At the r²SCAN+rVV10 level, RaHfN2 [P4/nmm] shows a density ρ of 9.70 g cm⁻³, an E_compound − E_competing phases of -124 meV atom⁻¹ and an E_coh of 6.02 eV/atom.
According to r2SCAN, MgPtCdGa [P-3m1] has a density ρ of 9.23 g cm⁻³, an E_coh of 3.41 eV/atom and an electronic density of states at the Fermi level N(EF) of 0.23 per eV per atom.
According to r2SCAN, As1 Hf1 Rb1 S1 [R3m] has a density ρ of 6.00 g cm⁻³, an E_compound − E_competing phases of 32 meV atom⁻¹ and an E_coh of 4.56 eV/atom.
According to r2SCAN, Ta48MnSi15 [P1] has a density ρ of 14.12 g cm⁻³, an E_compound − E_competing phases of 50 meV atom⁻¹ and an E_coh of 7.52 eV/atom.
According to rev-vdW-DF2, Ba4 In1 O1 [Cmcm] has a density ρ of 5.17 g cm⁻³, an E_compound − E_competing phases of 58 meV atom⁻¹ and an electronic density of states at the Fermi level N(EF) of 0.44 per eV per atom.
At the r2SCAN level, ScHfSi2 [Amm2] shows a density ρ of 6.68 g cm⁻³, an E_compound − E_competing phases of 16 meV atom⁻¹, an E_coh of 5.78 eV/atom and an electronic density of states at the Fermi level N(EF) of 0.37 per eV per atom.
At the r2SCAN level, Ca2 Cd1 O3 [Cmcm] shows a density ρ of 4.17 g cm⁻³, an E_compound − E_competing phases of 87 meV atom⁻¹ and an E_coh of 4.78 eV/atom.
According to r2SCAN, Co2 I1 La2 Si2 [I4/mmm] has a density ρ of 6.07 g cm⁻³, an E_compound − E_competing phases of 8 meV atom⁻¹, an E_coh of 4.87 eV/atom and an electronic density of states at the Fermi level N(EF) of 0.32 per eV per atom.
According to r2SCAN, Al2 Ba1 Zn3 [Cmcm] has a density ρ of 5.23 g cm⁻³, an E_compound − E_competing phases of 23 meV atom⁻¹, an E_coh of 2.52 eV/atom and an electronic density of states at the Fermi level N(EF) of 0.28 per eV per atom.
At the r²SCAN+rVV10 level, Se3 Y2 [Fddd] shows a density ρ of 4.81 g cm⁻³, an E_compound − E_competing phases of -73 meV atom⁻¹ and an E_coh of 5.55 eV/atom. In experiments on it, the density is 5.13 g/cm³.
At the r2SCAN level, Be2 Mg1 O8 P2 [P-31c] shows a density ρ of 2.99 g cm⁻³ and an E_coh of 5.76 eV/atom.
According to r2SCAN, Ag1 Mo1 O8 Te1 V1 [C2] has a density ρ of 5.23 g cm⁻³, an E_compound − E_competing phases of 29 meV atom⁻¹ and an E_coh of 4.88 eV/atom.